Simulation summary

[GGA-PBEsol] Cs4Pb4I3Cl9 (Pm): mixing energy relative to CsPbI3 and CsPbCl3 in the Pnma structure = 13.76 meV per atom
[r2SCAN+D3(BJ)] ordered CsPbI1.75Cl1.25 (Pm) (remark: doubtful: it includes the strain energy of another functional's geometry): mixing energy relative to CsPbI3 and CsPbCl3 in the Pnma structure = 32.17 meV per atom